Computed values

ordered Hf0.5Zr0.5TaGe (space group I4mm) (+0.5% [110] uniaxial strain) was studied in r2SCAN, where its mean lateral strain ε_lat equals -0.073 %.
YCuAg3Zn2 (space group Fmm2) was studied in r2SCAN, where its volume equals 17.1 Å³/atom.
Ta2V2CN3 (space group Pm) was studied in PBEsol, where its volume equals 9.7 Å³/atom.
Within HSE06, MnTe (space group Cmc21) is found to have a calculated band gap E_g of 2.81 eV. Measurements on MnTe (NiAs type, P63/mmc) find a band gap of 1.3 eV.
Within Stillinger-Weber (force field), ordered Cd0.25Hg0.75S0.25Te0.75 (space group R3m) is found to have a c44 of 16.17 GPa, a ν (Hill average) of 0.334, an aggregate compressional wave velocity V_P of 3.072 km/s, a polycrystalline shear wave velocity of 1.534 km/s and a Debye temperature (elastic) of 162.5 K.
Within vdW-DF-cx, ordered K0.25Rb0.75HPo (space group Imm2) is found to have an electronic DOS in a window of about ±0.4 eV centered on the Fermi energy of 0.425 states/eV per atom.
KTlSeS (space group Ima2) was studied in PBEsol (remark: without LO-TO splitting), where its highest Γ-point phonon frequency equals 268 cm-1.
ordered Rb0.5K0.5O (space group C2/c) (+1.5% [001] uniaxial strain) was studied in PET-MAD-S 1.6+D3(BJ) (machine-learned potential) (remark: without LO-TO splitting), where its highest Γ-point phonon frequency equals 877 cm-1.